| Compound | Symmetry | Case | Method | Remark | E$_{form}$ [eV/atom] |
|---|---|---|---|---|---|
| Ti$_{2}$RuGe$_{2}$ | #127 | - | HSE | - | -0.69 |
| W4Ru5Ag | C2/m | - | r²SCAN | - | 0.18 |
| Pt$_{5}$Mn | #123 | - | r²SCAN | not the ground state | -0.25 |
| In$_{3}$AlP$_{4}$ | #166 | - | MS-B86bl | doubtful: it includes the strain energy of another functional's geometry | -0.03 |
| Sr$_{2}$Ca$_{2}$Sb$_{2}$Se | #139 | - | GGA-PBEsol | - | -1.23 |
| V$_{2}$Os | #164 | - | r²SCAN | - | -0.36 |
| InSc$_{4}$N$_{5}$ | #166 | - | r2SCAN+rVV10 | doubtful: it includes the strain energy of another functional's geometry | -1.82 |
| W$_{4}$Te$_{5}$S$_{3}$ | #8 | - | r²SCAN | doubtful: it includes the strain energy of another functional's geometry | -0.37 |
| NbCo$_{2}$Si | #225 | - | rSCAN | - | -0.37 |
| Mn3Ni7 | C2/m | - | r²SCAN | not the ground state | -0.19 |
| Pd$_{3}$Fe$_{7}$ | #12 | spins ferromagnetic | r2SCAN+rVV10 | doubtful: it includes the strain energy of another functional's geometry | -0.01 |
| Fe$_{3}$Au$_{5}$ | #10 | - | GGA-PBEsol | not the ground state | 0.26 |